hydroxylated (-111) face of monoclinic-phase HfO₂ with singly coordinated OH at 2.3 nm⁻² and bridging OH at 2.3 nm⁻², band of the Hf-O stretch of OH bonded to Hf (one mode per cell) at the reacting site before the step O-H* + Si2Cl6 → O-Si(SiCl3)Cl2* + HCl (SiCl3 = trichlorosilyl), cell area 1.3 nm² | DFT-PBEsol (remark: not checked against measurements; less sure, as it couples to atoms that were held; rough, from few k-points) | infrared band strength per cell, summed over the two in-plane axes 26 km/mol
low-cristobalite SiO₂(101) (single-silanol coverage: 4.9 nm⁻²), band of the rock of CH3 bonded to Si (mixed with the antisymmetric Si-C stretch of CH3 bonded to Si; the 2nd highest in wavenumber of 3 such; 2 modes per cell) at the reacting site before the step O-SiMe3* + ZnEt2 → O-ZnEt* + SiMe3Et (earlier: SiMe3(NMe2) binds at O-H and loses NMe2 as HNMe2), cell area 1.6 nm² | DFT-PBEsol (remark: not checked against measurements; rough, from few k-points) | infrared band strength per cell, summed over the two in-plane axes 97 km/mol
(0001)-oriented β-Si₃N₄ with 6.0 NH₂ and 6.0 NH surface species per nm², band of the N-H stretch of weakly hydrogen-bonded NH bonded to two Si (2 modes per cell) at the reacting site before the step N-H* + B2H6 → N-B2H5* + H2, cell area 1.5 nm² | DFT-PBEsol (remark: not checked against measurements) | IR intensity per cell with the field normal to the surface 37 km/mol
H-saturated Si(100)-2×1 (two H per dimer, one on each Si), band of the wag of CH2 bonded to C and N (mixed with the umbrella of CH3 bonded to C; 5 modes per cell) at the reacting site after the step Si-H* + Hf(NEt2)4 → Si-Hf(NEt2)3* + HNEt2, cell area 1.2 nm² | DFT-PBEsol (remark: not checked against measurements; the product may have lower forms) | IR intensity per cell with the field normal to the surface 6.0 km/mol
pristine Mo(110), band of the N-H stretch of NH bonded to two Mo and N (one mode per cell) at the reacting site after the step N2H4 → NHNH2* + H* (N2H4 dissociates at a bond to H), cell area 1.1 nm² | DFT-PBEsol (remark: not checked against measurements; the product may have lower forms) | IR intensity per cell with the field normal to the surface 1.7 km/mol
Ir(111), with a quarter layer of O in fcc hollows (2×2), band of the antisymmetric deformation of CH3 bonded to Pt (6 modes per cell) at the reacting site after the step Pt(MeCp)Me3 → C9H15Pt* + H* (Pt(MeCp)Me3 dissociates at a C-H bond of the ring's methyl), cell area 1.0 nm² | r2SCAN+rVV10 (remark: not checked against measurements; the product may have lower forms) | IR intensity per cell with the field normal to the surface 8.0 km/mol
InGaZnO₄ (amorphous, surface OH: 6.9 nm⁻²), band of the symmetric C-H stretch of CH3 bonded to C (3 modes per cell) at the reacting site before the step O-H* + O-SiH2(NHtBu)* → (O)2SiH2* + tBuNH2 (earlier: SiH2(NHtBu)2 binds at O-H and loses NHtBu as tBuNH2), cell area 1.2 nm² | DFT-PBEsol (remark: not checked against measurements; one small patch, and a learned potential made the glass) | IR intensity per cell with the field normal to the surface 8.4 km/mol
Ge(100)-(2×1), with one OH and one H on each dimer, and every OH on the same side of the row, band of the bend of OH bonded to Ge (3 modes per cell) at the reacting site before the step O-H* + MoO2Cl2 → O-MoO2Cl* + HCl, 1.3 nm² cell | r2SCAN+rVV10 (remark: not checked against measurements) | IR intensity per cell with the field normal to the surface 100 km/mol
GaN(10-10) slab with a single H adsorbed on every top-layer N and a single NH₂ on every top-layer Ga, band of the bend of NH bonded to three Ga (the higher in wavenumber of 2 such; one mode per cell) at the reacting site before the step N-H* + SiMe3(NMe2) → N-SiMe3* + HNMe2, cell area 1.0 nm² | rev-vdW-DF2 (remark: not checked against measurements) | IR intensity per cell with the field normal to the surface 0.0 km/mol
AlN(10-10) slab with a single H adsorbed on every top-layer N and a single NH₂ on every top-layer Al, band of the twist of NH2 bonded to Al and Hf (mixed with the bend of NH bonded to three Al; one mode per cell) at the reacting site after the step N-H* + N-Hf(NH2)3* → (N)2Hf(NH2)2* + NH3 (earlier: HfCl4 binds at N-H and loses Cl as HCl, then NH3 replaces the grafted group's Cl with NH2, releasing HCl (three times)), cell area 0.9 nm² | DFT-PBEsol (remark: not checked against measurements; the product may have lower forms; rough, from few k-points) | infrared band strength per cell, summed over the two in-plane axes 230 km/mol
pristine Ru(0001), band of the in-plane vibration of H bonded to three Ru (2 modes per cell) at the reacting site before the step Cl* + H* → HCl (earlier: HCl dissociates at a bond to H), cell area 1.0 nm² | rev-vdW-DF2 (remark: not checked against measurements) | IR intensity per cell with the field normal to the surface 0.0 km/mol
adsorbate-free α-Al₂O₃(0001), band of the Al-N stretch of N bonded to Al and two C (mixed with the motion of the slab's own bonds; symmetric N-C stretch of CH3 bonded to N; one mode per cell) at the reacting site after the step SiMe2(NMe2)2 → SiMe2(NMe2)* + NMe2*, cell area 1.4 nm² | DFT-PBEsol (remark: not checked against measurements; other bonds also changed, which the equation doesn't show; the product may have lower forms; less sure, as it couples to atoms that were held; rough, from few k-points) | infrared band strength per cell, summed over the two in-plane axes 30 km/mol
bare Rh(111), band of the wag of NH2 bonded to two Rh (2 modes per cell) at the reacting site after the step N2H4 → NH2* + NH2* (N2H4 dissociates at its N-N bond), 1.0 nm² cell | DFT-PBEsol (remark: not checked against measurements; the product may have lower forms) | IR intensity per cell with the field normal to the surface 0.0 km/mol
ZB ZnS(110) at a coverage of 1 H₂S per top-layer Zn (2/3 as H₂S*, 1/3 as SH* + H*), band of the antisymmetric Si-C stretch of CH3 bonded to Si (mixed with the rock of CH3 bonded to Si; one mode per cell) at the reacting site after the step S-H* + SiMe3(NMe2) → S-SiMe3* + HNMe2, cell area 1.2 nm² | DFT-PBEsol (remark: not checked against measurements; the product may have lower forms; rough, from few k-points) | infrared band strength per cell, summed over the two in-plane axes 62 km/mol